First-principles data

## ordered Hf₀.₅Zr₀.₅O₂ [#7], Cu(Hf) defect, net spin moment: 3 μB for charge +2, 4 μB for charge +1, metastable defect configuration for charge +2
HSE06 results
remark: the same atoms are lower as another defect; may be a broken-symmetry spin state; one charge is never the lowest (negative U); the spin is unsure; such energies were too low in their lab check
vertical emission energy for radiative electron capture at charge state +2: 4.27 eV

## 4H-SiC, (V(Si)–V(Si)) defect complex, Si(h)–Si(h) pair, M = 6 μB (q = -2), M = 5 μB (q = -3), metastable at q = -2
DD-r2SCAN results
remark: the same atoms are lower as another defect; the spin is unsure; the pair isn't bound at some charges; such values missed their lab check
vertical emission energy for radiative electron capture at charge state -2: 1.00 eV
vertical photoionization energy for electron emission from charge state -3: 1.56 eV
vertical emission energy for radiative hole capture at charge state -3: 1.94 eV
vertical optical transition energy for hole ionization at q = -2: 2.51 eV

## monoclinic HfO₂, (Zr(Hf)–Hᵢ) defect complex, net spin moment: 1 μB for charge 0, 0 μB for charge -1, metastable defect configuration for charge 0
HISS results
remark: one charge is never the lowest (negative U); such values missed their lab check
vertical emission energy for radiative electron capture at charge state 0: 1.18 eV
vertical photoionization energy for electron emission from charge state -1: 5.20 eV

## wurtzite GaN [P63mc], interstitial W, net spin 0 μB at charge +6 and 1 μB at charge +5, in a metastable form at charge +5
HISS results
remark: the same atoms are lower as another defect; an unsure charge correction; such values missed their lab check
vertical emission energy for radiative electron capture at charge state +6: 2.70 eV
vertical optical transition energy for hole ionization at q = +6: 1.36 eV